Crystal; Symmetry; Case; Functional; Result; observed
magnesium sulfide; P4_2/mnm, #136; ε_biax = -1% in the (110) plane; HSE06+BSE; n(589 nm) with excitonic effects 2.230; unstrained MgS (Fm-3m): refractive index = 2.268 (at 589 nm, 298 K)
Cs2AsBr5; I4mm, #107; -; r2SCAN+D3(BJ); me* 0.73 m_0; -
ZrNiCuSi2; I-4m2, #119; +2.4% strain along [100], no Poisson relaxation; GGA-PBEsol; "electronic DOS in a window of about ±0.2 eV centered on the Fermi energy 0.282 states/eV per atom; total energy per atom referenced to zero strain 6.298 meV per atom; σ_uniaxial (tensile > 0) 6.097 GPa"; -
CdSnZn2Te4; I-4, #82; -1.5% uniaxial deformation along [001]; evGW@r2SCAN; computed direct gap Eg,dir 2.080 eV; -